First-principles data

monoclinic TlNaTeBr4Cl2 (space group No. 5); rSCAN (remark: doubtful: it includes the strain energy of another functional's geometry); formation energy: -1.0 eV/atom
orthorhombic SrAg2GaSn (space group No. 44); r2SCAN-L; formation energy: -0.3 eV/atom
tetragonal HfAu (space group No. 129); MS2; formation energy: -0.6 eV/atom
rhombohedral Sc2Ag2C (space group No. 166); DFT-r2SCAN; formation energy: -0.4 eV/atom
orthorhombic yttrium fluoroselenide (space group No. 62); PET-MAD-S 1.6 (machine-learned potential); formation energy: -3.2 eV/atom
tetragonal CsTaN2 (space group No. 122); DFT (LDA) (remark: doubtful: it includes the strain energy of another functional's geometry); formation energy: -1.2 eV/atom
Sc2In2YN5 (space group R3m); DFT-PBEsol; formation energy: -1.1 eV/atom
orthorhombic Ru5Si (space group No. 65); MS-B86bl (remark: doubtful: it includes the strain energy of another functional's geometry); formation energy: 0.0 eV/atom
tetragonal Mo2RuIr5Al4 (space group No. 139); PET-OMAD-S (machine-learned potential); formation energy: -0.7 eV/atom
cubic Zr3VO (space group No. 221); DFT-PBEsol; formation energy: -1.0 eV/atom
Ag3AsS4 (space group Pmn21); PET-OMAD-S+D3(BJ) (machine-learned potential); formation energy: -0.1 eV/atom
monoclinic Ga3Al2As4Sb (space group No. 8); DFT-HSE06; formation energy: -0.5 eV/atom
orthorhombic Ba4SeTe3 (space group No. 47); DFT-PBEsol; formation energy: -1.8 eV/atom
tetragonal LiTi2Ir3 (space group No. 123); vdW-DF3-opt2; formation energy: -0.8 eV/atom
trigonal Sn2HfS2Se4 (space group No. 156); PET-OMAD-S+D3(BJ) (machine-learned potential); formation energy: -0.8 eV/atom
rhombohedral ZnIn2SiO6 (space group No. 146); rMS-RPBEl; formation energy: -1.6 eV/atom
monoclinic Rb2CsKAg4Te4 (space group No. 12); DFT-r2SCAN; formation energy: -0.8 eV/atom
tetragonal ScAgAu (space group No. 107); DFT-r2SCAN; formation energy: -0.6 eV/atom
cubic Sn2C (space group No. 225); RPA@r2SCAN; formation energy: 1.4 eV/atom
rhombohedral LiGeF3 (space group No. 160); MS1; formation energy: -2.4 eV/atom
SnGePb6 (space group P3m1); PET-MAD-S 1.6 (machine-learned potential); formation energy: 0.2 eV/atom
monoclinic Ti4BO (space group No. 10); DFT-HSE06; formation energy: -1.1 eV/atom
orthorhombic Nb4W3Al (space group No. 47); DFT-HSE06; formation energy: -0.1 eV/atom
triclinic RbTlSiSe3 (space group No. 1); DFT-r2SCAN; formation energy: -0.9 eV/atom
tetragonal Pb5SSe2Te2 (space group No. 107); PET-OMAD-S (machine-learned potential); formation energy: -0.4 eV/atom
half-Heusler MgNiSb; RPA@r2SCAN; formation energy: -0.5 eV/atom
tetragonal CrRh2Sn (space group No. 139); rev-vdW-DF2; formation energy: -0.3 eV/atom
SrPdAg4 (space group P-6m2); MS-PBEl (remark: doubtful: it includes the strain energy of another functional's geometry); formation energy: -0.3 eV/atom
orthorhombic BaPtTlSn2 (space group No. 44); MACE-MPA-0 (machine-learned potential); formation energy: -0.6 eV/atom
Ba2O2Te (space group C2/m); DFT-PBEsol; formation energy: -1.8 eV/atom
rhombohedral Sr2CdCu (space group No. 160); DFT-HSE06 (remark: doubtful: it includes the strain energy of another functional's geometry); formation energy: -0.1 eV/atom
hexagonal Y2AgAuTe (space group No. 187); TM; formation energy: -0.7 eV/atom